HSE06 run on wolframite-type MgWO4, molybdenum-for-magnesium substitution, sublattice concentration 1/4 finished: computed largest energy gap near the Fermi level = 2.144 eV, computed energy of the lowest unoccupied state relative to the highest occupied state = 0.752 eV, total magnetization of the cell = 4 Bohr magnetons; vs experimental value: undoped MgWO4 (wolframite, P2/c): band gap 4.06 eV (direct, optical absorption)
HSE06 run on rhombohedral In2Al6As3Sb5 [R3m], tellurium-for-antimony substitution (site 5 of 5), sublattice concentration 1/15 finished: computed largest energy gap near the Fermi level = 0.206 eV, computed energy of the lowest unoccupied state relative to the highest occupied state = 0.000 eV
HSE06 run on triclinic CsBi2Br7 [P-1], lead-for-bismuth substitution (site 2 of 2), sublattice concentration 1/8 finished: computed largest energy gap near the Fermi level = 2.715 eV, computed energy of the lowest unoccupied state relative to the highest occupied state = 0.712 eV, total magnetization of the cell = 1 Bohr magnetons, maximum local spin moment = 0.186 Bohr magnetons
B3PW91 run on tetragonal scheelite BiVO4 finished: computed largest energy gap near the Fermi level = 3.755 eV, computed energy of the lowest unoccupied state relative to the highest occupied state = 3.755 eV
GGA-PBEsol run on zircon-type HfSiO4, manganese-for-hafnium substitution, sublattice concentration 1/6 finished: computed largest energy gap near the Fermi level = 2.109 eV, computed energy of the lowest unoccupied state relative to the highest occupied state = 0.000 eV; vs experimental value: undoped HfSiO4 (amorphous): band gap 6.0 eV
HSE06 run on Cd3S2Te [Cm], neutral S vacancy (site 1 of 4), 36-atom cell finished: computed largest energy gap near the Fermi level = 1.879 eV, computed energy of the lowest unoccupied state relative to the highest occupied state = 1.879 eV
HSE12+SOC run on monoclinic Sr5Ca3Si4 [Pm] finished: computed largest energy gap near the Fermi level = 1.005 eV, computed energy of the lowest unoccupied state relative to the highest occupied state = 1.005 eV
DD-PBE0 run on KHClI [Pm], Rb substituting for K, 1 in 8 finished: computed largest energy gap near the Fermi level = 6.815 eV, computed energy of the lowest unoccupied state relative to the highest occupied state = 6.815 eV
HSE06 run on tetragonal Mg3BN3 [P4/mmm] finished: computed largest energy gap near the Fermi level = 1.351 eV, computed energy of the lowest unoccupied state relative to the highest occupied state = 1.351 eV
HSE06 run on Hf3TiO8 [P-43m] finished: computed largest energy gap near the Fermi level = 5.231 eV, computed energy of the lowest unoccupied state relative to the highest occupied state = 5.231 eV
HSE06 run on orthorhombic InAlS2 [Pnma], neutral vacancy on the aluminum sublattice, calculated in a cell of 32 atoms finished: computed largest energy gap near the Fermi level = 0.803 eV, computed energy of the lowest unoccupied state relative to the highest occupied state = 0.000 eV, total magnetization of the cell = 1 Bohr magnetons, maximum local spin moment = 0.138 Bohr magnetons
HSE06 run on orthorhombic Si4C3Ge [Pmc21], neutral vacancy on the germanium sublattice, calculated in a cell of 32 atoms finished: computed largest energy gap near the Fermi level = 0.824 eV, computed energy of the lowest unoccupied state relative to the highest occupied state = 0.000 eV
r2SCAN+D3(BJ)-ATM run on AgTe3I [Pmna] finished: computed largest energy gap near the Fermi level = 1.185 eV, computed energy of the lowest unoccupied state relative to the highest occupied state = 1.185 eV
r2SCAN+D3(BJ) run on trigonal Ga8TeSe6S [P3m1], neutral vacancy on the selenium sublattice (site 5 of 6), calculated in a cell of 48 atoms finished: computed largest energy gap near the Fermi level = 0.442 eV, computed energy of the lowest unoccupied state relative to the highest occupied state = 0.442 eV
HSE06@PBE run on Cd4SSeTe2 [Pmm2], neutral Se-on-Te antisite, 32-atom cell finished: computed largest energy gap near the Fermi level = 1.283 eV, computed energy of the lowest unoccupied state relative to the highest occupied state = 1.283 eV
HSE06 run on rhombohedral GdTlSe2 [R-3m] finished: computed largest energy gap near the Fermi level = 1.629 eV, computed energy of the lowest unoccupied state relative to the highest occupied state = 1.629 eV, maximum local spin moment = 7.039 Bohr magnetons
MS1 run on cinnabar-type HgSe [P3221] finished: computed largest energy gap near the Fermi level = 0.832 eV, computed energy of the lowest unoccupied state relative to the highest occupied state = 0.832 eV; vs experimental value: HgSe (F-43m): band gap 0.0 eV (zero-gap material)
PBEsol+SOC run on monoclinic Li8TeSe3O16 [P2], neutral vacancy on the lithium sublattice (site 5 of 5), calculated in a cell of 28 atoms (remark: doubtful: the cell, or its vacuum, may be too small for this result) finished: computed largest energy gap near the Fermi level = 1.570 eV, computed energy of the lowest unoccupied state relative to the highest occupied state = 0.732 eV
HLE17 run on monoclinic ZnN2H4Te [P21], neutral vacancy on the hydrogen sublattice (site 1 of 4), calculated in a cell of 32 atoms (remark: doubtful) finished: computed largest energy gap near the Fermi level = 1.454 eV
r²SCAN run on cubic TiTcPtAl [F-43m] finished: computed largest energy gap near the Fermi level = 0.256 eV, computed energy of the lowest unoccupied state relative to the highest occupied state = 0.256 eV
LDA run on cubic perovskite CsVF3, neutral vacancy on the fluorine sublattice, calculated in a cell of 40 atoms (remark: doubtful) finished: computed largest energy gap near the Fermi level = 0.718 eV
GGA-PBEsol run on trigonal NaBaGaF6 [P312], neutral vacancy on the fluorine sublattice, calculated in a cell of 27 atoms finished: computed largest energy gap near the Fermi level = 4.127 eV, computed energy of the lowest unoccupied state relative to the highest occupied state = 0.690 eV
HSE06 run on monoclinic Y3Sc5N8 [Cm], neutral vacancy on the nitrogen sublattice (site 5 of 8), calculated in a cell of 32 atoms finished: computed largest energy gap near the Fermi level = 0.705 eV, computed energy of the lowest unoccupied state relative to the highest occupied state = 0.000 eV
HSE06 run on monoclinic Sb3O4Cl [P2/c] finished: computed largest energy gap near the Fermi level = 4.029 eV, computed energy of the lowest unoccupied state relative to the highest occupied state = 4.029 eV
AM05 run on ferroelectric LiNbO3 [R3c], tellurium-for-niobium substitution, doped with 7.14% tellurium finished: computed largest energy gap near the Fermi level = 2.062 eV, computed energy of the lowest unoccupied state relative to the highest occupied state = 0.085 eV; vs experimental value: undoped LiNbO3 (R3c): band gap 4.19 eV (ultraviolet reflectivity)
HSE06 run on orthorhombic Ga8P7As [Fmm2], antimony-for-phosphorus substitution (site 3 of 3), sublattice concentration 1/14 finished: computed largest energy gap near the Fermi level = 1.787 eV, computed energy of the lowest unoccupied state relative to the highest occupied state = 1.787 eV
HSE06 run on monoclinic SrB2S4 [P2/m], tellurium-for-sulfur substitution (site 2 of 2), sublattice concentration 1/16 finished: computed largest energy gap near the Fermi level = 2.759 eV, computed energy of the lowest unoccupied state relative to the highest occupied state = 2.759 eV
CAM-B3LYP run on Ba3SeF3 [R-3], As substituting for Se, 1 in 4 (remark: doubtful) finished: computed largest energy gap near the Fermi level = 2.501 eV
r2SCAN+D3(BJ) run on monoclinic MgCdSe2 [Cm] finished: computed largest energy gap near the Fermi level = 2.035 eV, computed energy of the lowest unoccupied state relative to the highest occupied state = 2.035 eV
HSE06 run on triclinic Li2Sn2Se3 [P-1], gallium-for-tin substitution, sublattice concentration 1/10 finished: computed largest energy gap near the Fermi level = 0.474 eV, computed energy of the lowest unoccupied state relative to the highest occupied state = 0.000 eV
HSE06 run on monoclinic Ga5Al2P5As2 [Cm] finished: computed largest energy gap near the Fermi level = 2.154 eV, computed energy of the lowest unoccupied state relative to the highest occupied state = 2.154 eV
HSE12s run on reidite (ZrSiO4) [I41/a], iridium-for-zirconium substitution, sublattice concentration 1/8 (remark: doubtful) finished: computed largest energy gap near the Fermi level = 2.438 eV; vs experimental value: undoped ZrSiO4 (body-centred tetragonal, I41/amd): band gap 6.5 eV (approximate)